Simulation summary

With ωB97M-V/SMD//B3LYP-D4 with no outer waters, we obtain for aqueous-phase [Mo(C$_3$H$_2$O$_4$)(H$_2$O)$_4$]+ (octahedral, quartet, ligand bound by 2 carboxyl O; ligand, in any protonation state: malonate) a HOMO energy level (E$_{HOMO}$) of -8.727 eV, a lowest unoccupied molecular orbital (LUMO) energy (state may be diffuse) of 0.428 eV, a continuum solvation energy of -532.6 kJ mol⁻¹ and a dipole moment μ about the centre of mass of 25.01 D.

Calculations on the band of the wag of BH2 bonded to Ge and Si (one mode per cell) at the reacting site after the step BH3(g) + H* → BH2* + H2(g) (at a surface Ge atom next to Si) on hydrogen-terminated Si(001) 2×1 surface (2.4 nm² per periodic cell) with r2SCAN+rVV10 (remark: not checked against measurements; the product may have lower forms) yield an IR band intensity per simulation cell (electric field along the surface normal) of 2.6 km/mol.

Calculations on the dissociation of adsorbed CH$_3$CHNCH$_3$ into adsorbed CH$_3$CNCH$_3$ and H on the Co/Si-terminated CoSi$_2$(110) surface with RPBE//rev-vdW-DF2 (remark: not checked against measurements) yield a ΔE$_r$ (each adsorbed species calculated separately) of -0.12 eV.

With optB86b-vdW on r2SCAN geometries, we obtain for Ca on Al's site in RuAl [Pm-3m] (remark: not checked against measurements) a solution energy of Ca relative to bulk Ca and bulk Al of 3.28 eV.

With DD-r2SCAN, we obtain for niobium replacing hafnium complexed with hydrogen at an interstitial site in monoclinic HfO$_2$ (net spin moment: 0 μB for charge +2, 1 μB for charge +1, metastable defect configuration for charge +1) (remark: the pair isn't bound at some charges; the host also self-traps holes; such values missed their lab check) a full width at half maximum of the emission band at 0 K for hole capture at charge +1 of 0.57 eV.

With rev-vdW-DF2//r2SCAN+rVV10, we obtain for the etch step *NH2 + *NH → *N + NH3(g) (NH3 forming from NH2 and a neighbouring NH; once the site has reacted with 3 HCl) on bare (001) surface of β-Mo$_2$N (1.44 nm² slab cell) (remark: not checked against measurements; its electronic state is in doubt; r2SCAN+rVV10's magnetism here may be an artefact; the surface is metastable, as it has a lower form) an energy change on desorption of the gaseous product of 1.45 eV.

Calculations on Si$_2$H$_6$ adsorbed on (111)-oriented, Ni/Si-terminated NiSi after prior adsorption of 1.7 CH$_2$CHCH$_2$ per nm² (slab cell with a surface area of 1.16 nm²) with RPBE//rev-vdW-DF2 (remark: the same calculation in rev-vdW-DF2 missed its lab check on clean surfaces; an adsorbed state may be short-lived; it may split as it lands) yield an adsorption energy ΔE$_{ads}$ (exothermic negative) of 0.25 eV.

With ωB97X-D3(BJ), we obtain for the NbI$_4$ + SiCl$_3$I abstraction channel of the gas-phase NbI$_5$ + SiCl$_3$ reaction a length of the reacting Nb–I bond in the first reactant of 2.60 angstrom, a Nb–I Mayer bond order in the first reactant (reacting bond) of 1.27 and a first reactant's Hirshfeld charge on niobium of 0.46 e.

With binary-encounter-Bethe (BEB) theory on G0W0 levels//ωB97X-D3(BJ), we obtain for gaseous Mo(C2H4)(CO) (name: carbonyl(ethylene)molybdenum) (remark: not checked against measurements; a ground state's spin is unsure) a total electron ionization (EI) cross-section maximum of 16.6 Å² and a peak position of the electron-impact ionization cross section of 68 eV.

Calculations on a surface Co atom (bonded to 9 Co, and to Zn of the adsorbate; level with the adsorbate-free surface's top heavy atom; one of 3 alike) beside the adsorbed product of the step ZnEt* → Zn* + Et* (earlier: ZnEt2 dissociates at its bond to Et) on adsorbate-free Co(0001) (θ = 1.19 nm⁻²) with PBEsol ΔSCF on r2SCAN+rVV10 geometries (remark: its lab check passed, but had no case like this; its calibration, in a metal, may not carry over; the product may have lower forms; about the mean of a spin-split line) yield a Co 2p3/2 core-level binding energy relative to E$_F$ (calibrated against one experimental peak) of 778.19 eV.

With HSE06, we obtain for a complex of added hydrogen and a trivalent carbon center (back-bonded to three Si) near the interface in structural model 3 of SiO$_2$-covered polar-face 4H-SiC (0.9 Å deep in 4H-SiC, interface 2, C-face (000-1) 4H-SiC/SiO$_2$) (remark: one site in one model; a lower structure may be missing; this method missed its lab check) a passivation energy (negative if exothermic) relative to molecular H$_2$, for E$_F$ at the 4H-SiC mid-gap of -2.21 eV.

With HISS, we obtain for P on Si's site next to a vacancy of Si in zinc-blende SiGe [F-43m] (an ordered alloy, net spin 1 μB at charge -2 and 0 μB at charge -3) (remark: the same atoms are lower as another defect; such values missed their lab check) a full width at half maximum of the emission band at 0 K for hole capture at charge -3 of 0.10 eV.

Calculations on intact adsorbed Zr(NEtMe)4 on adsorbate-free Cu(111) (θ = 0.67 nm⁻²) with r2SCAN on r2SCAN+rVV10 geometries yield a Φ_(surface+adsorbate) of 3.56 eV.

With r2SCAN+rVV10//rev-vdW-DF2, we obtain for HCOO adsorbed on the (211) face of rhodium already covered with 1.7 cyclopentadienyl ligands per square nanometer (slab cell with a surface area of 1.78 nm²) (remark: the same calculation in rev-vdW-DF2 missed its lab check on clean surfaces; the search may have missed a lower arrangement of the layer; the slab's lower magnetic state isn't used) a formation energy taking H$_2$O(g), CH$_4$(g) and H$_2$(g) as reference states of 0.71 eV.

Calculations on beryllium- and hafnium-codoped wurtzite GaN, with 16.7% and 16.7% of cation sites occupied, respectively (0 GPa, Ga$_{32}$Be$_8$Hf$_8$N$_{48}$ quasirandom supercell, single configuration) with r2SCAN (remark: not checked against measurements) yield a kt2 (electromechanical coupling) of 8.2 %.

Calculations on the third transition state in the aqueous cleavage of the Si-Si bond of SiH(OH)-Si on an edge of a ten-atom cage cut from silicon and capped with H, as on a (100) face (a cluster model of silicon) by F⁻ with NH4⁺ (3 further explicit waters, etchant at 1 mol/L, its parts already together, associative path; at this point: H transfer) with ωB97M-V/SMD//B3LYP-D4 yield an IAO partial charge of the central Si of 1.29 e and a q$_{IAO}$(leaving Si) of -0.20 e.